First-principles data

Crystal; Case; Method; Remark; Result
(101) face of α-cristobalite (SiO2) bearing 4.9 single silanols (≡Si–OH) per square nanometre; "reaction O-SiI3* + H → O-SiI2* + HI (ligand's removal by a hydrogen atom; following O-H* + SiI4 → O-SiI3* + HI; the grafted Si is bonded to one O of the surface), 1.63 nm² cell"; HSE06-D3(BJ)//r2SCAN+rVV10; "not checked against measurements; no saddle was found"; effective activation barrier E_eff (maximum height of any state above any preceding state, desorption included) 0.45 eV
H-passivated Si(100)-(2×1), each dimer atom bonded to one H; reaction Si-H* + Hf(MeCp)2Me(OMe) → Si-Hf(MeCp)2(OMe)* + CH4 (ligand exchange on a hydrogen-ended surface), 1.18 nm² cell; rev-vdW-DF2//r2SCAN+rVV10; "not checked against measurements; includes a rearrangement after desorption"; ΔE‡_overall, largest rise from any state to a subsequent one, desorption step included 1.27 eV